Crystal & Space group & System & Functional & Remark & Result \\
\hline
BaSrTi2O6 & R3m, No. 160 & biaxially strained by -1% in the (0001) plane & PET-MAD-S 1.6 (machine-learned potential) & - & atomic volume 12.3 Å³ per atom \\
Mg3ZnSn2O8 & R-3m, No. 166 & +0.8% [0001] uniaxial strain & PET-OMat-S (machine-learned potential) & - & atomic volume 11.8 Å³ per atom \\
L21 Co2FeAl & - & - & revTPSS & doubtful & average DOS within approximately ±0.2 eV of the Fermi level 0.230 states/eV per atom; spin polarisation of the electronic states near the Fermi level 83.88 % \\
La2Ru3Fe3Si4 & P2/m, No. 10 & -1.5% [010] uniaxial strain & WC & - & magnetization M 0.31 μ_B/atom \\